Task: estimate the r2SCAN+rVV10 result for the band of the bend of CH bonded to two C and Pt (mixed with the bend of CH bonded to two C and Ir; the 4th highest in wavenumber of 4 such; one mode per cell) at the reacting site after the step Pt(MeCp)Me3 → Pt(MeCp)Me2* + Me* on bare Ir(111) (1.0 nm² cell) (remark: such values missed their lab check in r2SCAN+rVV10; other bonds also changed, which the equation doesn't show; the product may have lower forms).
Answer: harmonic frequency 860 cm^-1

Task: estimate the DFT (PBEsol) result for the band of the O-H stretch of weakly hydrogen-bonded OH2 bonded to Y (one mode per cell) at the reacting site after the step Y-O-H* + HfCl4 → Y-O-HfCl3* + HCl (earlier: YCp3 binds at O-H and loses Cp as CpH, then H2O replaces the grafted group's Cp with OH, releasing CpH (twice)) on α-cristobalite SiO2(101) with 4.9 single silanols per nm² (1.6 nm² cell) (remark: such values missed their lab check in r2SCAN+rVV10; another conformer than in r2SCAN+rVV10; one OH had gained or lost an atom beforehand, which the equation doesn't show; the product may have lower forms).
Answer: harmonic frequency 3627 cm^-1

Q: What does DFT (PBEsol) give for the band of the W-O stretch of O bonded to Ru and W (one mode per cell) at the reacting site after the step WF6 → WF5* + F* on Ru(0001) with a (2×2) O adlayer at quarter-monolayer coverage in hcp hollows (computational cell 1.0 nm² in area) (remark: such values missed their lab check in r2SCAN+rVV10; the product may have lower forms)?
A: The harmonic frequency is 857 cm^-1.

Q: What does rev-vdW-DF2 give for the band of the rock of CH3 bonded to Si (the highest in wavenumber of 3 such; 3 modes per cell) at the reacting site after the step N-H* + SiMe3(NMe2) → N-SiMe3* + HNMe2 on GaN(10-10), with one NH2 on each top Ga and one H on each top N (1.0 nm² cell) (remark: the product may have lower forms)?
A: The intensity-weighted centroid of the harmonic frequencies is 818 cm^-1.